DFT results

HSE06 hybrid DFT predicts that Al₃Pd₂PtZr₃(101̄0) (P6̄2m, #189) (17.9 Å film) has a WF of 3.57 eV.
DFT (PBEsol) gives Al₅CoTaTi₃(110) (P4mm, #99) (4.0 Å film) (remark: doubtful) a WF of 4.17 eV.